Simulation summary

With HSE06 on r2SCAN geometries, we obtain for a Ga atom (bonded to 4 O; 3.02 Å from the defect) at an O vacancy holding one H (charge -1; as H on metal; the missing O was bonded to 1 Ga and 2 Zn; nearest metals Zn at 1.9 Å, Ga at 2.0 Å, Zn at 2.1 Å, Ga at 2.6 Å and Zn at 2.9 Å) in InGaZnO<sub>4</sub> in the amorphous phase (remark: such values missed their lab check; a learned potential made the glass; metals trap two of the electrons, and in HSE06 such forms are almost never as stable as charge +1; includes a lasting rearrangement of the glass) a ⁷¹Ga quadrupolar coupling constant C_Q of -17.7 MHz.